DFT results

Formula & Symmetry & Case & Functional & Result \\
\hline
InPS₂Te₂ & C2 & - & PBE+D3(BJ) & longest Te bond length in the first coordination shell 2.785 Å \\
W2Mo2Se7Te & Pm & +1.5% biaxial strain in the (100) plane & rev-vdW-DF2 & longest Te bond length in the first coordination shell 2.728 Å; strain perpendicular to the (100) plane -1.035 % \\
Cd₄PTe₂Br & Pmm2 & [100] axis strained uniaxially by +1.6% & PBE & longest Te bond length in the first coordination shell 2.974 Å; mean lateral strain ε_lat -0.585 % \\
TeMoO₆ & Pmm2 & pressure: 3 GPa & PBE & longest Te bond length in the first coordination shell 1.930 Å; ΔV/V0 -1.978 % \\
Cd₃TeS₂ & Cmc2₁ & - & r2SCAN & longest Te bond length in the first coordination shell 2.831 Å \\
Zn₄Te₂SSe & Amm2 & pressure: 2 GPa & PBEsol & longest Te bond length in the first coordination shell 2.583 Å; ΔV/V0 -3.063 % \\
Sn2Ge2SeTe3 & Cm & +0.8% uniaxial strain along [001] & PBE & longest Te bond length in the first coordination shell 3.396 Å; mean lateral strain ε_lat -0.319 % \\
HfTe₅ & Cmcm & ε_biax = -2% in the (010) plane & PBE+D3(BJ) & longest Te bond length in the first coordination shell 3.408 Å; strain perpendicular to the (010) plane 0.685 % \\
GeSc₂TeS₃ & Imm2 & ε_biax = +2.4% in the (001) plane & LDA & longest Te bond length in the first coordination shell 2.874 Å; strain perpendicular to the (001) plane -0.990 % \\
Cd2Zn6S6TeSe & Pm & +2% biaxial strain in the (100) plane & PBEsol & longest Te bond length in the first coordination shell 2.616 Å; strain perpendicular to the (100) plane -1.683 % \\
Mg6SeTe5 & Cmmm & +0.8% biaxial strain in the (001) plane & r2SCAN & longest Te bond length in the first coordination shell 3.226 Å; strain perpendicular to the (001) plane -0.475 % \\
Ge₂Bi₂Te₅ & Cm & ε_biax = -2% in the (010) plane & PBEsol & longest Te bond length in the first coordination shell 3.173 Å; strain perpendicular to the (010) plane 0.153 % \\